Simulation summary

Task: estimate the LDA result for InSi2 (R-3m).
Answer: volume 20.3 Å³ per atom

Q: What does r²SCAN give for Zr3GaN (Cmcm)?
A: The volume is 17.2 Å³ per atom.

Task: estimate the PET-OMat-S+D3(BJ) (machine-learned potential) result for Bi2Te2Se (Cm).
Answer: volume 32.1 Å³ per atom

Task: estimate the GGA-PBEsol result for Li2SiS3 (Cc).
Answer: volume 19.1 Å³ per atom

Task: estimate the GGA-PBEsol result for ordered Ga0.2Al0.8N (Immm).
Answer: volume 8.5 Å³ per atom

Task: estimate the HSEsol result for Zn3N2 (C2/m).
Answer: volume 10.7 Å³ per atom

Task: estimate the GGA-PBEsol result for B7N4As3 (I-4m2).
Answer: volume 8.8 Å³ per atom

Task: estimate the HSE06 result for CuRuLaCa (Amm2).
Answer: volume 23.5 Å³ per atom